rock-salt InTe, Be-for-In substitution, 1 in every 16 substituted by r²SCAN -> substitution energy 0.9 eV